Computed values

AlN, Pd_{Al} center, charge -2, spin 1/2, about Cs symmetry, nucleus: Al with 4 N at 1.81 to 1.91 Å, 3.2 Å from the atom with the most spin | PBEsol on HSE06 geometries | ²⁷Al nuclear quadrupole coupling constant (NQCC): -6.17 MHz | spin density integrated over the atom's Voronoi cell: 0.003 electrons